| formula | theory | remark | result |
|---|---|---|---|
| monolayer PtTe2 on Mo(100) | r2SCAN+rVV10 | the sheet didn't stay whole | Wad (unrelaxed) 2.861 J/m2; out-of-plane spacing between the 2D layer and the electrode 2.135 Å; WF of the contact 3.911 eV; VL shift on addition of the two-dimensional layer 0.770 eV |
| amorphous Al1O0.6N0.6 on Si | dielectric-dependent PBE0 | a learned potential made the glass; this method failed its lab check | calculated energy gap of the insulator 4.698 eV |
| P6_3/mmc V2AlC (0001) contact to P4_2/mcm AgTaF6 (001) | r2SCAN+rVV10 with HSE06 band edges | this method failed a lab check: a barrier's change between two metals on one substrate | n-type barrier height 0.89 eV; p-type barrier height 4.31 eV |
| Nb (110) on top of NaCl (110) (rock salt structure) | r2SCAN+rVV10 with HSE06 band edges | - | n-type barrier height 1.42 eV |
| Pm-3m Sc3InN(100) on Pm-3m KZnF3(100) | r2SCAN+rVV10 with HSE06 band edges | this method failed a lab check: a barrier's change between two metals on one substrate | n-type barrier height 0.69 eV; p-type barrier height 5.69 eV |
| largely disordered Zr3Ir/ZrO2 gate stack, with 4.5 interfacial O atoms per nm² | r2SCAN with HSE06 band edges | a learned potential made the glass; doubtful | p-type barrier height 4.293 eV |
| I4/mcm Co2B (110) contact to Fm-3m MgO (100) | r2SCAN+rVV10 with HSE06 band edges | this method failed a lab check: a barrier's change between two metals on one substrate | n-type barrier height 3.19 eV; p-type barrier height 3.50 eV |
| Fm-3m Co2MnSn(110) on Imma Zn2SnO4(010) [spinel (110)] | r2SCAN+rVV10 with HSE06 band edges | this method failed a lab check: a barrier's change between two metals on one substrate | n-type barrier height 0.37 eV; p-type barrier height 2.44 eV |